Calculated properties

Fm-3m Cu(111) on C2/m Y2Si2O7(110) was studied in r2SCAN+rVV10 (remark: this method failed a lab check: work of separation), where its work of separation equals 0.90 J/m².

Ta5B6 on c-BN(110) was studied in r2SCAN, where its interface energy equals 4.47 J/m².

Pnma GeSe(100) on Pbcm PbO(100) was studied in r2SCAN+rVV10, where its work of separation equals 0.35 J/m², its shortest distance across equals 3.45 Å and its interface dipole equals 0.29 eV.

Within r2SCAN+rVV10 with HSE06 band edges, the CsCl-type LiTl(110)/rhombohedral B(01-12) interface (remark: this method failed a lab check: a barrier's change between two metals on one substrate) is found to have an electron barrier of 1.43 eV and a hole barrier of 0.62 eV.

largely disordered LuNi on amorphous Al2O3 was studied in r2SCAN with HSE06 band edges (remark: a learned potential made the glass; doubtful), where its hole barrier equals 5.302 eV.

Within r2SCAN with HSE06 band edges, an In/InGaP2(001) Schottky contact (remark: this method failed a lab check: a barrier's change between two contacts on one III–V crystal; this method failed a lab check: a barrier's change between two nitrides or other such compounds on Si or Ge) is found to have an electron barrier of 0.94 eV and a hole barrier of 0.79 eV.

the interface between Mg0.5Y0.5O0.91N0.23 and monolayer WS2 was studied in dielectric-dependent PBE0 (remark: a learned potential made the glass; this method failed its lab check), where its calculated insulator gap equals 3.957 eV.

an Y2C/GaN(0001) Schottky contact was studied in r2SCAN, where its interface energy equals -1.38 J/m².